Calculated properties

Q: What does r2SCAN+rVV10//rev-vdW-DF2 give for the reaction Ir(C2H4)2(acac)* → Ir(CH3C(O)CC(CH3)O)(C2H4)2* + H* on Ir(111) precovered with 5.0 C2H5 per nm² (1.61 nm² cell, acac: acetylacetonate) (remark: the same calculation in rev-vdW-DF2 missed its lab check on clean surfaces' barriers; the barrier may be far too high, as the top wasn't joined to the reactant; no saddle, as the path falls straight to the products)?
A: The energy barrier of the proposed pathway from the adsorbed reactant is 1.94 eV.